According to r²SCAN+D3(BJ), Sr2SiO4 in I4/mmm has a calculated direct band gap of 5.159 eV.